1. an extra Ni atom in amorphous As2Se3, charge -1, Fermi level at mid-gap, mean over cells' lowest sites: DD-PBE0 on r²SCAN geometries (remark: not checked against measurements; a learned potential made the glass; the guest binds to a flaw of the glass in some cells) formation energy with μ_Ni set to the energy of an isolated Ni atom -3.94 eV
2. substitutional Ag on Ti sites at the (113) twin boundary of C54-TiSi₂, one solute per 0.72 nm² of boundary, lattice parameters ordered a < b < c: PBEsol (remark: not checked against measurements; may depend strongly on the coverage; the fracture surfaces are metastable) Rice-Wang change in work of separation per solute atom, solute at its most stable site on either fracture surface (negative if embrittling) -1.08 eV